crystal, case, method, remark, result
amorphous SiO2 with 4.1 OH per 100 Å² of surface, "reaction O-H* + HfCp(NMe2)3 → O-Hf(C5H5)(NMe2)2* + HNMe2 (HfCp(NMe2)3 = (cyclopentadienyl)tris(dimethylamido)hafnium) at a full inhibitor layer of 1,3-dimethylimidazol-2-ylidene (bound by IMe + H* → C5H9N2*; 0.7 per nm²), 1.45 nm² cell, gas at 10 Pa", transition-state theory on r2SCAN+rVV10, not checked against measurements; an unconfirmed saddle; one patch of a glass that a learned potential made; the slab has a lower form; with estimated vibrations, "decadic logarithm of the reverse reaction rate constant, k in s⁻¹, at 250 °C 5.2; decadic logarithm of the reaction probability per incident molecule at 250 °C 0.0"
(2×2)-O_hcp/Ru(0001) at θ_O = 0.25, "N atom (in C6H14NSi; bonded to 2 C and Si) of reacted SiH3(NiPr2) (split into C6H14NSi (on O and Ru) and 3 × H (on Ru)), coverage 0.99 per nm²", r2SCAN+rVV10, other products may be lower, minimum N–C bond length 1.47 angstrom; distance from N to its farthest bonded C neighbor 1.48 angstrom; length of the N–Si bond 1.70 angstrom; Δz above the uppermost heavy atom of the adsorbate-free surface 2.2 angstrom